Task: estimate the r²SCAN result for P substituting for S in YAsS (space group Pnma) (1 in 16) (remark: doubtful).
Answer: net spin moment of the cell 1 μB

Q: What does HSE06 give for the (11-20) surface of ordered AlP$_{0.2}$Sb$_{0.8}$ (space group #160) (6.4 Å thin film)?
A: The theoretical band gap is 0.66 eV.

Task: estimate the vdW-DF-cx result for the (100) surface of Zn2NBr (space group Pna21) (12.4 Å film).
Answer: electron affinity 3.97 eV

Q: What does HSE06 give for the (10-10) surface of Hf2AlC MAX phase (space group P63/mmc) (8.4 Å film)?
A: The theoretical band gap is 0.00 eV.

Task: estimate the PBEsol result for RuCo$_{2}$PtAl$_{4}$ intermetallic (space group #123).
Answer: lattice constant a 5.783 Å, lattice constant c 3.006 Å, density 8.622 g/cm³, mean distance to the nearest neighbour 2.515 Å and mean distance from Pt to its 8 nearest neighbours 2.582 Å

Q: What does r²SCAN give for a film with its surfaces parallel to the (110) planes of FeCoAl$_{2}$ intermetallic (thickness ~8 Å, Ir replacing the outermost Co atoms) (remark: doubtful)?
A: The magnetic moment is 0.47 μB per atom.

Q: What does PET-OMAD-S (machine-learned potential) give for Ag2GeS3 (space group Imm2)?
A: The bulk modulus is 61 GPa.

Task: estimate the rVV10 result for a Sb-on-Zn substitution (next to 2 Br and 2 Cl) in ordered ZnCl$_{1.5}$Br$_{0.5}$ (space group #25) (1 of 8 replaced).
Answer: net spin moment of the cell 1 μB and largest spin moment on one atom 0.392 μB